Calculated properties

[r2SCAN with spin–orbit coupling] trigonal SnVSbO₆ (space group P3̄1c): orbital moment of V for c-axis magnetisation = -0.024 Bohr magnetons, μ_orb of V (spins ∥ a) = -0.032 Bohr magnetons
[r2SCAN+rVV10] monoclinic Tl₂Cu₂MnTe₄ (space group C2/m): μ_0M_s = 0.19 T, spin polarization ratio at the Fermi level = 51 %
[DFT (r2SCAN)] monoclinic RbAu(IO₃)₄ (space group C2): elastic stiffness C44 = 14.2 GPa, elastic stiffness C55 = 21.2 GPa, elastic stiffness C66 = 13.4 GPa, elastic stiffness C15 = -1.0 GPa, elastic stiffness C25 = -5.1 GPa, elastic stiffness C35 = 7.9 GPa
[r2SCAN+rVV10] monoclinic BaBiSe₃ (space group C2/m): Vzz at the Ba nucleus = 9.47 ×10²¹ V/m², Ba quadrupolar asymmetry parameter ηQ = 0.96, magnitude of the Ba quadrupole coupling constant = 54.0 MHz, highest zero-field quadrupole resonance frequency of the Ba nuclei = 30.9 MHz, Vzz at the Bi nucleus = -35.1 ×10²¹ V/m², Bi quadrupolar asymmetry parameter ηQ = 0.10
[r2SCAN shifted to the HSE06 gap] cubic K2LiAlF6 (space group Fm-3m): E_onset (direct absorption, α = 10/μm) = 11.01 eV, α at 589 nm (direct transitions only) = 0.00 per μm, photovoltaic efficiency limit of a 0.5 μm film from direct optical transitions = 0.0 %
[DFT (r2SCAN)] tetragonal YPt₂GeSi (space group P4/nmm): reflectance at 450 nm = 39 %, reflectance at 550 nm = 41 %, reflectance at 633 nm = 46 %, reflectance at 650 nm = 48 %
[r2SCAN+rVV10] monoclinic Cs₂U₃S₈ (space group C2/m): net magnetization = 0.15 μB/atom
[DFT (r2SCAN)] trigonal Sr₆Rh₂Pd (space group P3̄1m): colour parameter L* = 75, CIE 1976 a* coordinate = 2, b* value = 6, chroma (C*ab) = 7
[DFT (r2SCAN)] tetragonal PdAgSn (space group P4/nmm): Bader partial charge averaged over Pd sites = -0.44 e, Bader partial charge averaged over Ag sites = -0.08 e, Bader partial charge averaged over Sn sites = 0.52 e
[DFT (r2SCAN)] trigonal EuMg₂OsH₈ (space group P3̄m1): net magnetization = 0.58 μB/atom
[r2SCAN+U] triclinic SrMn(PO₄)₂ (space group P1̄): Mn 3d electron count per atom (filled states) = 4.8, DOS-weighted average of E − E_VBM over occupied Mn 3d states = -4.59 eV, P 3p electron count per atom (filled states) = 1.0, DOS-weighted average of E − E_VBM over occupied P 3p states = -5.38 eV, O 2p electron count per atom (filled states) = 5.0, DOS-weighted average of E − E_VBM over occupied O 2p states = -3.28 eV
[r2SCAN+U] InPuBr4 (space group C2/c): mean Bader basin volume V_Bader of In = 32.8 Å3, mean Bader basin volume V_Bader of Pu = 22.2 Å3, mean Bader basin volume V_Bader of Br = 40.2 Å3
[DFT (r2SCAN)] CaMg2Ag2Sn2 (space group R-3m): DOS at the Fermi level (SOC included) = 0.21 per eV per atom
[r2SCAN+U] CsZnMoF6 (space group Imma): magnitude of the Zn quadrupole coupling constant = 11.8 MHz, highest zero-field quadrupole resonance frequency of the Zn nuclei = 3.54 MHz, Vzz at the Mo nucleus = 5.79 ×10²¹ V/m², Mo quadrupolar asymmetry parameter ηQ = 0.63, magnitude of the Mo quadrupole coupling constant = 3.08 MHz, highest zero-field quadrupole resonance frequency of the Mo nuclei = 0.866 MHz
[r2SCAN+U] orthorhombic gadolinium ferrite: B/G = 2.18, speed of sound (longitudinal) = 6.41 km/s, transverse acoustic velocity = 3.42 km/s, average speed of sound = 3.82 km/s, Debye temperature = 503 K, minimum phonon thermal conductivity = 1.4 W/m-K
[r2SCAN+rVV10] cubic BaNiSb (space group P2₁3): volume per atom = 27.0 Å^3/atom
[DFT (r2SCAN)] tetragonal RhCu₂Zn₅ (space group I4/mmm): elastic stiffness C11 = 188 GPa, elastic stiffness C12 = 107 GPa, elastic stiffness C13 = 131 GPa, elastic stiffness C33 = 169 GPa, elastic stiffness C44 = 99.6 GPa, elastic stiffness C66 = 67.8 GPa
[DFT (r2SCAN)] tetragonal YPt₂Al₂ (space group P4/nmm): calculated band gap with SOC = 0.00 eV
[DFT (r2SCAN)] monoclinic La₂CoSn₂ (space group C2/m): elastic stiffness C11 = 105 GPa, elastic stiffness C12 = 33.4 GPa, elastic stiffness C13 = 19.6 GPa, elastic stiffness C22 = 108 GPa, elastic stiffness C23 = 45.8 GPa, elastic stiffness C33 = 90.0 GPa
[DFT (r2SCAN)] triclinic YPtGa₄ (space group P1̄): ωp = 3.53 eV, root-mean-square Fermi velocity = 5.87 ×10⁵ m/s, product of electrical resistivity ρ and carrier mean free path λ = 25.0 ×10⁻¹⁶ Ω m², minimum plasma frequency = 2.52 eV, highest plasma frequency ωp in any direction = 4.50 eV, best-axis ρλ = 16.4 ×10⁻¹⁶ Ω m²
[r2SCAN+rVV10 shifted to the HSE06 gap] trigonal LaPdBr (space group P3̄m1): calculated offset of the absorption onset above the band gap = 0.11 eV, E_onset (direct absorption, α = 10/μm) = 1.13 eV, α at 589 nm (direct transitions only) = 42 per μm, photovoltaic efficiency limit of a 0.5 μm film from direct optical transitions = 28.5 %
[DFT (r2SCAN)] ScZrCuZn (space group F-43m): Bader partial charge averaged over Sc sites = 1.47 e, Bader partial charge averaged over Zr sites = 1.13 e, Bader partial charge averaged over Cu sites = -1.35 e, Bader partial charge averaged over Zn sites = -1.25 e
[DFT (r2SCAN)] orthorhombic TaRhSi (space group Pnma): ħω_p (intraband, unscreened) = 1.76 eV, smallest principal Drude plasma energy ħω_p = 1.62 eV, energy of the lowest plasmon mode = 22.53 eV, solar absorptance of an opaque sample = 45 %, visible transmittance T_vis at a film thickness of 10 nm = 18 %, spectral width of the hyperbolic regime = 0.00 eV
[DFT (r2SCAN)] tetragonal NdRu₂Si₂ (space group I4/mmm) (remark: metallic, and in good metals electrons carry most of the heat): B/G = 1.63, speed of sound (longitudinal) = 5.78 km/s, transverse acoustic velocity = 3.36 km/s, average speed of sound = 3.73 km/s, Debye temperature = 429 K, minimum phonon thermal conductivity = 1.0 W/m-K
[r2SCAN+U] monoclinic CaCrO(AsO₄) (space group C2/c): ⟨μ_spin(Cr)⟩ including induced moments = 3 Bohr magnetons
[DFT (r2SCAN)] tetragonal Ca₅Pt₃ (space group I4/mcm): ħω_p (intraband, unscreened) = 2.66 eV, smallest principal Drude plasma energy ħω_p = 2.52 eV, energy of the lowest plasmon mode = 8.09 eV, negative of the ratio of the real to the imaginary part of the permittivity at 633 nm = 0.56, solar absorptance of an opaque sample = 45 %, visible transmittance T_vis at a film thickness of 10 nm = 41 %
[r2SCAN+U] Ag2NiGaF8 (space group P2/m): elastic stiffness C44 = 16.0 GPa, elastic stiffness C55 = 37.0 GPa, elastic stiffness C66 = 17.4 GPa, elastic stiffness C15 = -7.7 GPa, elastic stiffness C25 = 8.6 GPa, elastic stiffness C35 = 7.3 GPa
[r2SCAN+rVV10] monoclinic TlAuSnTe₂ (space group P2/c): EF-referenced center of mass of the occupied Te 5p partial DOS = -2.83 eV
[DFT (r2SCAN)] tetragonal NdRuSi (space group P4/nmm): mean Bader basin volume V_Bader of Nd = 23.2 Å3, mean Bader basin volume V_Bader of Ru = 18.7 Å3, mean Bader basin volume V_Bader of Si = 19.9 Å3
[DFT (r2SCAN)] tetragonal CsCuF₄ (space group I4/mcm): mean Bader basin volume V_Bader of Cs = 35.4 Å3, mean Bader basin volume V_Bader of Cu = 11.0 Å3, mean Bader basin volume V_Bader of F = 16.8 Å3
[DFT (r2SCAN)] tetragonal La₂Pd₉Bi (space group P4/mmm): g(EF) = 0.25 per eV per atom
[DFT (r2SCAN)] tetragonal La₂Rh₄Ge₃Si (space group P4̄m2): lanthanum 5d density of states at the Fermi energy per eV per lanthanum atom = 0.78, lanthanum 4f density of states at the Fermi energy per eV per lanthanum atom = 0.091, rhodium 4d density of states at the Fermi energy per eV per rhodium atom = 0.50, germanium 4s density of states at the Fermi energy per eV per germanium atom = 0.054, germanium 4p density of states at the Fermi energy per eV per germanium atom = 0.42, silicon 3p density of states at the Fermi energy per eV per silicon atom = 0.53